DFT results

δ2-MoN, at a pressure of 5 GPa / PET-OMat-S (machine-learned potential) (remark: without LO-TO splitting) / highest Γ-point phonon frequency 571 cm^-1